First-principles data

second intermediate in the aqueous cleavage of the Y-O bond of YF$_2$(H$_2$O)-OY(OH)$_2$(H$_2$O) (a cluster model of Y$_2$O$_3$) by H$_2$O$_2$ (keeping its O-O bond), 3 further explicit waters, etchant at 1 mol/L, a path on which the metal first binds the new group; at this point: with the bond whole and a new group other than water on the metal
functional: ωB97M-V/SMD//B3LYP-D4
WBI of the Y–O bond to the leaving group: 0.49
IAO charge on the central Y atom: 1.50 e
IAO-derived partial atomic charge on the O being displaced: -0.83 e